Calculated properties

AuCoIr10 in #12 | PBEsol | density of states within about 0.4 eV of the Fermi level 1.196 states/eV per atom | energy of mixing from Ir5Au and Ir5Co in the Cmmm structure 23.28 meV/atom
VCo3 in Pm-3m, Pt substituting for V, 1 in 8 | PBEsol | density of states within about 0.4 eV of the Fermi level 1.208 states/eV per atom
Hf3STe5 in #156 | GAM | density of states within about 0.4 eV of the Fermi level 0.240 states/eV per atom
Pd2Si in P31m, Mg substituting for Pd (4-fold site), 1 in 18 | r²SCAN+SOC | density of states within about 0.4 eV of the Fermi level 0.166 states/eV per atom
IrYGe in #62 | TM | density of states within about 0.4 eV of the Fermi level 0.418 states/eV per atom
Heusler-type Mn3Si, substitutional zinc impurity at the manganese site (ZnMn) (next to 8 Mn), 1 out of 24 | PBEsol | density of states within about 0.4 eV of the Fermi level 1.053 states/eV per atom | spin polarisation near the Fermi level 19.82 % | net spin moment of the cell 19.82 μB | largest spin moment on one atom 2.020 μB
A15 Cr3Ge, substitutional antimony impurity at the germanium site (SbGe), 1 out of 8 | PBEsol | density of states within about 0.4 eV of the Fermi level 0.784 states/eV per atom
PtTi3C2 in #194, neutral titanium vacancy defect (VTi) (6-fold site), calculated in a cell of 48 atoms | HISS | density of states within about 0.4 eV of the Fermi level 0.386 states/eV per atom
PdCuAsO in P4/nmm | r²SCAN-L | density of states within about 0.4 eV of the Fermi level 0.567 states/eV per atom
Ag4GeSb3Te8 in #166, neutral silver vacancy defect (VAg) (site 1 of 2), calculated in a cell of 32 atoms | LDA | density of states within about 0.4 eV of the Fermi level 0.360 states/eV per atom
Ni15PtCo4 in #123 | PBEsol | density of states within about 0.4 eV of the Fermi level 1.381 states/eV per atom | spin polarisation near the Fermi level -67.70 % | largest spin moment on one atom 1.766 μB
FeMn7B8 in #8 | r2SCAN | density of states within about 0.4 eV of the Fermi level 0.281 states/eV per atom | spin polarisation near the Fermi level -13.99 % | largest spin moment on one atom 2.241 μB
ScIr2NiB in P4/mmm, neutral Sc vacancy, 30-atom cell | r2SCAN (remark: doubtful: the average over energy may be far from the value at the Fermi level itself, and can even change the other way) | density of states within about 0.4 eV of the Fermi level 0.540 states/eV per atom
Al3Ag5 in #12, neutral silver vacancy defect (VAg) (site 1 of 3), calculated in a cell of 24 atoms | PBEsol | density of states within about 0.4 eV of the Fermi level 0.262 states/eV per atom
Pd3As in #1, neutral arsenic-on-palladium antisite defect (AsPd) (14-fold site), calculated in a cell of 32 atoms | r2SCAN | density of states within about 0.4 eV of the Fermi level 0.394 states/eV per atom
Al2Pt4ScY in #187, neutral aluminum-on-yttrium antisite defect (AlY), calculated in a cell of 32 atoms | SG4 | density of states within about 0.4 eV of the Fermi level 0.461 states/eV per atom
Al3Pt12Nb in #123, neutral aluminum vacancy defect (VAl) (site 1 of 2), calculated in a cell of 32 atoms | r2SCAN | density of states within about 0.4 eV of the Fermi level 0.543 states/eV per atom
Rh4MgSr in #216, neutral rhodium vacancy defect (VRh), calculated in a cell of 24 atoms | r²SCAN+D3(BJ)-ATM | density of states within about 0.4 eV of the Fermi level 0.907 states/eV per atom
RhSrGeSi2 in #107, substitutional arsenic impurity at the silicon site (AsSi), 1 out of 10 | AM05 | density of states within about 0.4 eV of the Fermi level 0.352 states/eV per atom
Ir3RuSc4 in #139, substitutional hafnium impurity at the scandium site (HfSc), 1 out of 16 | HSE12 | density of states within about 0.4 eV of the Fermi level 0.185 states/eV per atom
AlNiRuNb in #119, neutral aluminum-on-nickel antisite defect (AlNi), calculated in a cell of 32 atoms | PBEsol | density of states within about 0.4 eV of the Fermi level 0.626 states/eV per atom
GaYLa2N in #123, neutral yttrium self-interstitial (Y_i), calculated in a cell of 30 atoms | r²SCAN+SOC | density of states within about 0.4 eV of the Fermi level 0.509 states/eV per atom
RhV7 in #229, substitutional gold impurity at the rhodium site (Au_Rh), 1 out of 4 | r²SCAN+rVV10+SOC | density of states within about 0.4 eV of the Fermi level 1.149 states/eV per atom
NbZr3Si4C8 in #6, substitutional phosphorus impurity at the carbon site (PC) (site 1 of 8), 1 out of 16 | HSE06 | density of states within about 0.4 eV of the Fermi level 0.215 states/eV per atom
ZnNiCaSr in #160 | HSE06 | density of states within about 0.4 eV of the Fermi level 0.537 states/eV per atom
Ir3ZrB4 in #176, substitutional hafnium impurity at the zirconium site (HfZr), 25% Hf doping | HISS | density of states within about 0.4 eV of the Fermi level 0.196 states/eV per atom
Bi2Pd4Sr in #140 | HSE12s | density of states within about 0.4 eV of the Fermi level 0.425 states/eV per atom
W3Nb2TaC3 in #156, neutral niobium-on-tantalum antisite defect (NbTa), calculated in a cell of 36 atoms | r2SCAN | density of states within about 0.4 eV of the Fermi level 0.350 states/eV per atom
SnCu2Ca2 in #15, (010) facet, 5.6-Å-thick slab | HISS | density of states within about 0.4 eV of the Fermi level 0.449 states/eV per atom
Cu2GeS3 in #44 | TM | density of states within about 0.4 eV of the Fermi level 0.126 states/eV per atom
Ta3Ti3Si4 in #5, neutral titanium-on-tantalum antisite defect (TiTa) (6-fold site), calculated in a cell of 30 atoms | PBEsol (remark: doubtful: it relaxed to a cell whose proportions differ from the given one's by over 8%) | density of states within about 0.4 eV of the Fermi level 0.407 states/eV per atom
Al4Ti8C3N in #10, neutral aluminum vacancy defect (VAl) (site 2 of 2), calculated in a cell of 32 atoms | PBEsol | density of states within about 0.4 eV of the Fermi level 0.519 states/eV per atom